Calculations on plutonium chloride (PuCl3) (space group P6_3/m) (ε_biax = +3% in the (0001) plane) with DFT (PBEsol) yield a lattice strain Δd/d_0 of the (0001) planes of -2.553 %.
With r2SCAN meta-GGA, we obtain for NaScBi2O6 (space group R3) (-3% biaxial strain in the (0001) plane) a lattice strain Δd/d_0 of the (0001) planes of 3.392 %.
With r2SCAN meta-GGA, we obtain for ordered PbSe0.5Te0.5 (space group R-3m) (ε_biax = -1.5% in the (0001) plane) a lattice strain Δd/d_0 of the (0001) planes of 1.565 %.
Calculations on zirconium sulfide (ZrS2) (space group P6_3mc) (ε_biax = -4.5% in the (0001) plane) with HSE06+D3 yield a lattice strain Δd/d_0 of the (0001) planes of 1.885 %.
With r2SCAN meta-GGA, we obtain for Hg3MgSeTe3 (space group R3m) (ε_biax = +1.6% in the (0001) plane) a lattice strain Δd/d_0 of the (0001) planes of -1.306 %.
Calculations on ordered GaP0.5Sb0.5 (space group R3m) (ε_biax = +1.2% in the (0001) plane) with r2SCAN meta-GGA yield a lattice strain Δd/d_0 of the (0001) planes of -0.518 %.
With r2SCAN meta-GGA, we obtain for InAl2NAs2 (space group P3m1) (+3% biaxial strain in the (0001) plane) a lattice strain Δd/d_0 of the (0001) planes of -1.431 %.
With r2SCAN meta-GGA, we obtain for scandium telluride (ScTe) (space group P6_3/mmc) (ε_biax = -0.8% in the (0001) plane) a lattice strain Δd/d_0 of the (0001) planes of 0.845 %.
With r2SCAN meta-GGA, we obtain for Zn2Ga3AlO8 (space group R-3m) (-3% biaxial strain in the (0001) plane) a lattice strain Δd/d_0 of the (0001) planes of 2.000 %.
With r2SCAN+D3(BJ), we obtain for In5GaSe3S3 (space group P3m1) (+2.25% biaxial strain in the (0001) plane) a lattice strain Δd/d_0 of the (0001) planes of -1.730 %.
With r2SCAN+D3(BJ), we obtain for hafnium platinum selenide (Hf3PtSe8) (space group P-3m1) (ε_biax = +1.6% in the (0001) plane) a lattice strain Δd/d_0 of the (0001) planes of -1.032 %.
With r2SCAN meta-GGA, we obtain for cesium rubidium bismuth fluoride (CsRb2BiF6) (space group R3) (ε_biax = -0.5% in the (0001) plane) a lattice strain Δd/d_0 of the (0001) planes of 0.904 %.
With r2SCAN meta-GGA, we obtain for Al4InPAs4 (space group R3m) (ε_biax = +1% in the (0001) plane) a lattice strain Δd/d_0 of the (0001) planes of -0.494 %.
With r2SCAN+D3(BJ), we obtain for TaZrSeTe3 (space group P3m1) (ε_biax = +1% in the (0001) plane) a lattice strain Δd/d_0 of the (0001) planes of -0.593 %.
With r2SCAN meta-GGA, we obtain for BaB2SnO6 (space group R-3) (ε_biax = -1.5% in the (0001) plane) a lattice strain Δd/d_0 of the (0001) planes of 2.318 %.
With r2SCAN meta-GGA, we obtain for Lu2MgGeO6 (space group R3) (ε_biax = +2.4% in the (0001) plane) a lattice strain Δd/d_0 of the (0001) planes of -1.940 %.
Calculations on CsNdS2 (space group P63/mmc) (+1.5% biaxial strain in the (0001) plane) with DFT (PBEsol) yield a lattice strain Δd/d_0 of the (0001) planes of -0.999 %.
Calculations on SnScIO6 (space group P312) (ε_biax = -1.2% in the (0001) plane) with r2SCAN meta-GGA yield a lattice strain Δd/d_0 of the (0001) planes of 1.387 %.
Calculations on Ti3Mo2Si2C7 (space group R3m) (-0.75% biaxial strain in the (0001) plane) with r2SCAN meta-GGA yield a lattice strain Δd/d_0 of the (0001) planes of 0.631 %.
Calculations on ordered Zr0.5Ti0.5S2 (space group P-3m1) (ε_biax = -2.25% in the (0001) plane) with r2SCAN+D3(BJ) yield a lattice strain Δd/d_0 of the (0001) planes of 0.932 %.
With r2SCAN meta-GGA, we obtain for SnPb2STe2 (space group P3m1) (ε_biax = +0.8% in the (0001) plane) a lattice strain Δd/d_0 of the (0001) planes of -0.963 %.
With r2SCAN meta-GGA, we obtain for sodium lithium bismuth bromide (NaLi2BiBr6) (space group R-3) (ε_biax = +1.5% in the (0001) plane) a lattice strain Δd/d_0 of the (0001) planes of -1.298 %.
With r2SCAN meta-GGA, we obtain for GaZnAsS (space group R3m) (ε_biax = +1.5% in the (0001) plane) a lattice strain Δd/d_0 of the (0001) planes of -0.728 %.
With r2SCAN meta-GGA, we obtain for magnesium cadmium sulfide (MgCd2S3) (space group P-3m1) (ε_biax = -1.5% in the (0001) plane) a lattice strain Δd/d_0 of the (0001) planes of 1.163 %.